Computed values

binary-encounter-Bethe (BEB) theory on G0W0 levels//ωB97X-D3(BJ) predicts that gaseous HiPr-fmd (name: N,N'-diisopropylformamidine) (remark: this method missed its lab check) has a maximum total electron-impact ionization cross section of 24.9 Å². binary-encounter-Bethe (BEB) theory on Hartree-Fock orbitals with an ωB97M-V threshold predicts that gaseous C6H5I (name: iodobenzene) (remark: this method missed its lab check) has a maximum total electron-impact ionization cross section of 17.2 Å². binary-encounter-Bethe (BEB) theory on G0W0 levels//ωB97X-D3(BJ) predicts that gaseous Al(nPr)Cl2 (name: dichloro(propyl)aluminium) (remark: this method missed its lab check) has a maximum total electron-impact ionization cross section of 18.3 Å². binary-encounter-Bethe (BEB) theory on Hartree-Fock orbitals with an ωB97M-V threshold predicts that gaseous Mg(NCO)2 (name: bis(isocyanato)magnesium) (remark: this method missed its lab check) has a maximum total electron-impact ionization cross section of 10.9 Å². binary-encounter-Bethe (BEB) theory on G0W0 levels//ωB97X-D3(BJ) gives gaseous Fe(C2Me2)(CO)3 (name: (2-butyne)tricarbonyliron) (remark: not checked against measurements) a maximum total electron-impact ionization cross section of 23.1 Å² and an electron energy E_max at peak ionization cross section of 88 eV. binary-encounter-Bethe (BEB) theory on G0W0 levels//ωB97X-D3(BJ) predicts that gaseous Ga(SH)3 (name: tris(sulfanyl)gallium) (remark: this method missed its lab check) has a maximum total electron-impact ionization cross section of 15.3 Å². binary-encounter-Bethe (BEB) theory on G0W0 levels//ωB97X-D3(BJ) gives gaseous RhCp(CO)(SMe2) (name: carbonyl(cyclopentadienyl)(dimethyl sulfide)rhodium) (remark: not checked against measurements) a maximum total electron-impact ionization cross section of 33.7 Å² and an electron energy E_max at peak ionization cross section of 72 eV. binary-encounter-Bethe (BEB) theory on G0W0 levels//ωB97X-D3(BJ) predicts that gaseous Sn(NHMe)(NEtMe) (name: (ethylmethylamido)(methylamido)tin) (remark: this method missed its lab check) has a maximum total electron-impact ionization cross section of 22.1 Å². binary-encounter-Bethe (BEB) theory on G0W0 levels//ωB97X-D3(BJ) predicts that gaseous BiMe2 (name: dimethylbismuth) (remark: this method missed its lab check) has a maximum total electron-impact ionization cross section of 12.2 Å². binary-encounter-Bethe (BEB) theory on G0W0 levels//ωB97X-D3(BJ) predicts that gaseous Si(nPr)F2 (name: difluoro(propyl)silicon) (remark: this method missed its lab check) has a maximum total electron-impact ionization cross section of 13.4 Å². binary-encounter-Bethe (BEB) theory on G0W0 levels//ωB97X-D3(BJ) gives gaseous SnH2Br2 (name: dibromodihydridotin) (remark: this method missed its lab check) a maximum total electron-impact ionization cross section of 13.4 Å². binary-encounter-Bethe (BEB) theory on G0W0 levels//ωB97X-D3(BJ) gives gaseous HfMeCl2 (name: dichloro(methyl)hafnium) (remark: not checked against measurements) a maximum total electron-impact ionization cross section of 15.0 Å² and an electron energy E_max at peak ionization cross section of 66 eV.